DFT results

HISS predicts that H_i near the a-Al2O3/a-InGaZn4O7 interface (host a-InGaZn4O7, depth from interface 1: 2.2 Å, bonded neighbors: 1 O at q = +1, 2 Ga at q = -1) (remark: one site in one model; one charge is only metastable; the glass itself may hold the carrier; the same calculation in HSE06 missed its lab check) has a transition level above valence band of amorphous InGaZn4O7 (+1/-1) of 4.15 eV. r2SCAN predicts that near-interfacial V_O defect with one H atom added, a-HfO2 on a-InGaZn4O7 (at a depth of 0.6 Å in amorphous InGaZn4O7 from interface 1) (remark: one site in one model; one charge is only metastable; the passivant doesn't stay bonded at the defect; a nearby site is lower; a lower state of another sort isn't counted; includes a wider rearrangement of the stack; its depth differs with its charge; the same calculation in HSE06 missed its lab check) has a transition level above valence band of amorphous InGaZn4O7 (+3/+2) of 3.77 eV.